tetragonal TaNb2VN (P4/mmm, no. 123) | r2SCAN meta-GGA | volume 14.7 Å3/atom
monoclinic La2YInO6 (P21/c, no. 14) | r2SCAN meta-GGA | C46 4.4 GPa
orthorhombic Ca6Rh2Ag (Immm, no. 71) | r2SCAN meta-GGA | Rh 4d PDOS per atom integrated over occupied states 9.0 | occupied Rh 4d band center relative to the Fermi level -1.86 eV | Ag 4d PDOS per atom integrated over occupied states 9.9 | occupied Ag 4d band center relative to the Fermi level -4.78 eV
orthorhombic CsCF5 (Amm2, no. 38) | r2SCAN meta-GGA | effective mass of electrons along the crystallographic a axis 0.53 m_0 | electron effective mass along c 0.66 m_0 | electron m* (∥ b) 0.67 m_0